Computed values

We ran DFT (LDA) on a neutral O interstitial defect in ScZr2InN (P4/mmm, #123) (relative to the pure elements, supercell of 30 atoms) (remark: doubtful: it includes the strain energy of another functional's geometry) and found that its formation enthalpy is -4.7 eV.